Simulation summary

Task: estimate the r2SCAN+rVV10 result for a loss peak (mostly the O-H stretch of weakly hydrogen-bonded OH bonded to Si; the higher in wavenumber of 2 such) in the infrared difference spectrum (after less before, reacting groups only, field normal to the surface, 20 cm-1 line width) of the step O-HfI3* + H2O → O-HfI2(OH)* + HI (earlier: HfI4 binds at O-H and loses I as HI) on α-cristobalite SiO2(101) with 4.9 single silanols per nm² (1.6 nm² cell) (remark: not checked against measurements; the product may have lower forms).
Answer: infrared (IR) absorption intensity lost per simulation cell, as for one line of the same height 2.4 km/mol

Task: estimate the HSE06 result for zinc replacing indium complexed with magnesium replacing indium (ZnIn–MgIn) in bixbyite In₂O₃ [Ia-3] (charge -1, spin 1/2, on the In site with 6 O at a mean 2.18 Å and the In site with 6 O at a mean 2.19 Å, about C1 symmetry, nucleus: In with 6 O at 2.13 to 2.25 Å, 4.8 Å from the atom with the most spin) (remark: this charge is never the stable one; the isotropic part lacks core polarization).
Answer: ¹¹⁵In HFC tensor principal value closest to zero -19.7 MHz, A(¹¹⁵In) principal value (second largest in magnitude) -23.3 MHz and largest-magnitude principal value of the ¹¹⁵In hyperfine tensor -23.4 MHz